Calculated properties

We ran LDA on Al3P2Sb in P3m1, #156 and found that its bulk modulus is 74 GPa.

We ran HSE06 on FePO4 in Cmcm (spins alternating (001) planes) and found that its theoretical band gap is 3.2 eV.

We ran HSE06@PBE on wurtzite LiCl and found that its theoretical band gap is 7.3 eV. Experiment gives LiCl (NaCl structure, Fm-3m) a band gap of 9.4 eV.

We ran LAK on WAg in Cmmm and found that its density of states within about 0.2 eV of the Fermi level is 0.616 states/eV per atom and its mean Fermi velocity is 6.117 10⁵ m/s.

We ran HSE06@PBE on Si3Ge2Sn in Imm2, #44 (biaxial ε∥ = -1%, (001) plane) and found that its theoretical band gap is 0.8 eV.

When KAlF4 in I-4m2, #119 ([100], [001] shear strain component = +1.5%) is calculated with r²SCAN+D4, the theoretical smallest direct gap is 7.241 eV.

We ran PBE+rVV10L on Y6ScInN8 in P2/m (remark: doubtful: it includes the strain energy of another functional's geometry) and found that its formation energy is -1.6 eV/atom.

We ran PBEsol on Nb8Ni2SnSi in P422, #89 (biaxial ε∥ = +1.5%, (110) plane) and found that its volume is 17 Å³/atom.

We ran PBE on CsRbPdHgI6 in P4/nmm, #129 and found that its volume is 45 Å³/atom.

When KScSTe in R3m (-1.5% uniaxial strain along [11-20]) is calculated with PBE, the energy relative to the unstrained cell is 1.284 meV/atom and the uniaxial stress, positive in tension is -0.955 GPa.

When YScAl2O6 in P-3m1, #164 (fixed YLuAl2O6 cell) is calculated with MACE-MPA-0 (machine-learned potential), the lowest optical phonon at the zone centre (negative if imaginary) is 120.3 cm⁻¹.

We ran PBE on Al5GaP6 in P31m, #157 (biaxial ε∥ = -1.6%, (0001) plane) and found that its energy relative to the unstrained cell is 6.359 meV/atom and its mean in-plane stress, positive in tension is -3.117 GPa.